{"compound": "Mg2Pd6B", "space_group": "Fm-3m", "method": "HSE06", "density of states within about 0.2 eV of the Fermi level [states/eV per atom]": 0.173}
{"compound": "CdHg2S2Se", "space_group": "R3m, no. 160", "system": "-2.25% biaxial strain parallel to (0001), zero out-of-plane strain", "method": "HSE06", "computed band gap [eV]": 0.69}
{"compound": "La6GeTe3S2", "space_group": "C2/m, no. 12", "system": "uniaxially strained by -1.2% along [010]", "method": "HSE12s+SOC", "computed band gap [eV]": 0.00}
{"compound": "CdCr2GeO6", "space_group": "R3, no. 146", "method": "r²SCAN", "mean electron effective mass [electron masses]": 1.48}
{"compound": "Ga6Al2Se5S3", "space_group": "P3m1", "system": "at 4 GPa", "method": "GW (G₀W₀@r2SCAN)", "computed smallest direct gap [eV]": 2.791}
{"compound": "gamma-nitrogen (N)", "method": "MVS", "remark": "doubtful", "hole mass (harmonic mean over directions) [m_e]": 5.696}
{"compound": "CsCrTe2", "space_group": "R3m, no. 160", "system": "at 1 GPa", "method": "MN15", "largest spin moment on one atom [μB]": 3.693}
{"compound": "LaAu6Si2", "space_group": "P4/mmm, no. 123", "system": "(001) plane strained biaxially by -0.8%", "method": "CHGNet 0.3.0 (machine-learned potential)", "energy relative to the unstrained cell [meV/atom]": 0.235, "mean in-plane stress, positive in tension [GPa]": -0.243}